Simulation summary

At the EAM (force field) level, rhombohedral Fe4Co3 (space group No. 166) shows a G_Hill of 37.99 GPa, an isotropic Young's modulus in the Voigt–Reuss–Hill (VRH) scheme of 104.3 GPa, an elastic modulus C11 of 239.3 GPa, an elastic modulus C12 of 103.9 GPa, an elastic modulus C13 of 70.59 GPa and an elastic modulus C33 of 257.7 GPa.

According to LAK, CoNi3Si8 (space group R-3m) has a DOS within ~0.4 eV of E_F of 0.188 states/eV per atom.